Computed values

Zr2ZnAl [I4/mmm, no. 139]; r²SCAN; formation enthalpy -0.39 eV atom⁻¹